DFT results

When a sulfur substitutional on nitrogen (S(N)) in delta-titanium(III) nitride is calculated with r2SCAN (remark: not checked against measurements), the isotropic elastic dipole (positive for lattice expansion) is 20.7 eV.